Q: What does r2SCAN+rVV10 give for FeNbSe2 (No. 14)?
A: The 11 component of the elastic stiffness tensor in Voigt notation is 50.4 GPa, the 12 component of the elastic stiffness tensor in Voigt notation is 16.1 GPa, the 13 component of the elastic stiffness tensor in Voigt notation is 39.0 GPa, the 22 component of the elastic stiffness tensor in Voigt notation is 122 GPa, the 23 component of the elastic stiffness tensor in Voigt notation is 20.6 GPa and the 33 component of the elastic stiffness tensor in Voigt notation is 120 GPa.

Q: What does r2SCAN+rVV10 give for C6H10N4 (No. 14)?
A: The energy separation between the two highest valence bands is 0.01 eV.

Task: estimate the r2SCAN result for NbZnGaAl (I-4m2).
Answer: B0 133 GPa

Task: estimate the r2SCAN result for BaAgAl6 (No. 123).
Answer: modulus of elasticity in shear 36.5 GPa, modulus of elasticity 91.9 GPa, Poisson's ratio σ 0.26, density ρ 3.93 g/cc, bulk modulus 62.6 GPa and Ranganathan–Ostoja-Starzewski anisotropy index 0.19

Q: What does r2SCAN give for ZrPdP (Pnma)?
A: The nearest-neighbour Pd–P distance is 2.45 Å and the nearest-neighbour Zr–P distance is 2.74 Å.

Task: estimate the r2SCAN+rVV10 result for Sc2Te5O13 (P-1).
Answer: modulus of elasticity in shear 38.8 GPa, modulus of elasticity 94.2 GPa, Poisson's ratio σ 0.21, density ρ 5.56 g/cc, bulk modulus 52.9 GPa and Ranganathan–Ostoja-Starzewski anisotropy index 0.87

Task: estimate the HSE06 result for Gd2NF3 (No. 12).
Answer: calculated direct band gap 4.54 eV

Q: What does r2SCAN+U+rVV10 give for AgMoCl4 (C2/c)?
A: The electron effective mass m* is 3.60 mₑ.

Q: What does r2SCAN give for BaPt3Al2 (No. 191)?
A: The unsigned quadrupole coupling constant (QCC) of Al is 7.96 MHz and the frequency of the uppermost Al NQR line is 2.39 MHz.

Task: estimate the HSE06 result for K3MnCr2S6 (C2/m).
Answer: calculated direct band gap 0.82 eV

Task: estimate the r2SCAN+U result for RaFeTeO6 (No. 149).
Answer: E_above_hull 12 meV/atom, density ρ 6.01 g/cc and formation energy with SOC -1.784 eV per atom

Q: What does r2SCAN+rVV10 give for TlAg3Br2Cl6 (No. 12)?
A: The Tl 6s partial density of states at the Fermi level per eV per Tl atom is 0.004, the Tl 6p partial density of states at the Fermi level per eV per Tl atom is 0.005, the Ag 4d partial density of states at the Fermi level per eV per Ag atom is 0.20, the Br 4p partial density of states at the Fermi level per eV per Br atom is 0.29 and the Cl 3p partial density of states at the Fermi level per eV per Cl atom is 0.087.